DFT results

At the r²SCAN level, SrMgGe2 (Pnma) shows a Drude plasma frequency of 2.29 eV, a root-mean-square Fermi velocity of 4.40 ×10⁵ m/s, a product of resistivity and mean free path of 45.0 ×10⁻¹⁶ Ω m², a plasma frequency along the direction where it is lowest of 1.52 eV, a maximum Drude plasma frequency of 3.19 eV and a ρ × λ (best axis) of 25.5 ×10⁻¹⁶ Ω m².
According to r²SCAN, rock salt TiC (Fm-3m, No. 225) has a R(450 nm) of 46 %, a R(550 nm) of 46 %, a R(633 nm) of 48 % and a R(650 nm) of 48 %.
At the r²SCAN level, RhZnGe (I4/mmm) shows a maximum ρλ over the transport axes of 52.1 ×10⁻¹⁶ Ω m².
At the r2SCAN+rVV10 level, CuGaICl3 (P1, No. 1) shows a hole effective mass mh* at 6° to the [1−10] axis of 2.6 m₀, a hole effective mass at 11° from the c* axis of 9.0 m₀ and a hole effective mass mh* at 12° to the [110] axis of 30 m₀.
At the r²SCAN level, Nb14RuIr (Cmmm, No. 65) shows an ε″ (interband, 0.5 eV) of 104, an ε″ (interband, 0.75 eV) of 58, an ε″ (interband, 1 eV) of 47, an ε″ (interband, 1.25 eV) of 42, an ε″ (interband, 1.5 eV) of 37 and an ε″ (interband, 2 eV) of 28.
At the r²SCAN level, Sr2Pd2Au15 (R-3m, No. 166) shows a R(450 nm) of 48 %, a R(550 nm) of 57 %, a R(633 nm) of 62 % and a R(650 nm) of 62 %.
According to r²SCAN, AgVF6 (C2/m, No. 12) has a mass density of 3.93 g/cm^3.
According to r2SCAN + SOC, VCrRuAl (F-43m, No. 216) has an orbital contribution to the V magnetic moment with spins oriented along the a axis of -0.012 μ_B, an orbital contribution to the Cr magnetic moment with spins oriented along the a axis of 0.007 μ_B and an orbital contribution to the Ru magnetic moment with spins oriented along the a axis of 0.014 μ_B.
According to r²SCAN, Ta2V3Ir (P63/mmc, No. 194) has a Ta 5d partial density of states at the Fermi level per eV per Ta atom of 0.66, a V 3d partial density of states at the Fermi level per eV per V atom of 0.89 and an Ir 5d partial density of states at the Fermi level per eV per Ir atom of 0.63.
At the r²SCAN level, BiPaMoO6 (P-31c, No. 163) shows an energy offset ΔE to the next same-spin valence band of 0.00 eV.
According to r²SCAN, Ti6MnGa2 (P-62m) has a normalized volume derivative of the magnetic moment, (V/M)(dM/dV) of 6.14 and a bulk modulus of 100 GPa.
At the r²SCAN level, CaYZnAl (F-43m, No. 216) shows an average atomic basin volume of calcium from Bader analysis of 14.3 Å³, an average atomic basin volume of yttrium from Bader analysis of 18.9 Å³, an average atomic basin volume of zinc from Bader analysis of 28.2 Å³ and an average atomic basin volume of aluminum from Bader analysis of 34.6 Å³.
At the r2SCAN+rVV10 level, Bi10Se3 (R-3m, No. 166) shows a real permittivity ε′ at 633 nm of 12 and an optical dielectric constant (imaginary part, 633 nm) of 36.
At the r²SCAN level, TlCu6O8Cl (Fm-3m, No. 225) shows a formation energy of -0.79 eV per atom.
At the r²SCAN level, LaZnAsO (R-3m, No. 166) shows an As 4s orbital occupancy per atom of 1.7, a centroid of the occupied As 4s PDOS (E_VBM = 0) of -10.89 eV, an As 4p orbital occupancy per atom of 4.5, a centroid of the occupied As 4p PDOS (E_VBM = 0) of -2.60 eV, an O 2p orbital occupancy per atom of 4.7 and a centroid of the occupied O 2p PDOS (E_VBM = 0) of -4.00 eV.
According to r²SCAN, Zr6MoIr5 (Cmmm, No. 65) has a Drude plasma frequency of 4.83 eV, a root-mean-square Fermi velocity of 5.42 ×10⁵ m/s, a product of resistivity and mean free path of 11.8 ×10⁻¹⁶ Ω m², a plasma frequency along the direction where it is lowest of 4.51 eV, a maximum Drude plasma frequency of 5.35 eV and a ρ × λ (best axis) of 9.63 ×10⁻¹⁶ Ω m².
At the r²SCAN level, La4MgCo (C2/c) shows a N(EF) of 0.95 per eV per atom.
At the HSE06 level, Fr2NaCuF6 (Fm-3m, No. 225) shows a calculated Eg of 3.73 eV.
At the r²SCAN level, NbSb (Cmcm) shows a Nb 4d partial density of states at the Fermi level per eV per Nb atom of 0.73, a Sb 5s partial density of states at the Fermi level per eV per Sb atom of 0.015 and a Sb 5p partial density of states at the Fermi level per eV per Sb atom of 0.092.
At the r2SCAN+U level, Fe(H2PO4)3 (R-3c, No. 167) shows a B0 of 40 GPa.
At the r2SCAN shifted to the HSE06 gap level, B8O (P21/m, No. 11) shows an index of refraction at 589 nm along a principal axis tilted 28° from a of 2.56, a principal refractive index at 589 nm (axis inclined 31° to c) of 2.57 and a refractive index for 589 nm light polarised parallel to the b-axis of 2.58.
According to r²SCAN, Ti4Ta2Si3C3 (C2/c, No. 15) has an ε″ (interband, 3 eV) of 15 and an ε″ (interband, 5 eV) of 12.
According to r²SCAN, Ca2Ag6Al3 (R-3c, No. 167) has a maximum ρλ over the transport axes of 23.7 ×10⁻¹⁶ Ω m².
At the r2SCAN+rVV10 level, RuHBrCl6 (C2, No. 5) shows a maximum integrated spin magnetization within an atomic sphere of 1.19 μ_B.